Computed values

1. InNbP₂O₈ in C2/m, at a pressure of 6 GPa: PBEsol median optical transition energy E_med 4.434 eV
2. Lu₂S₃ in R3̄m, at the lattice parameters of Sc₂S₃: r2SCAN+D3(BJ) median optical transition energy E_med 5.848 eV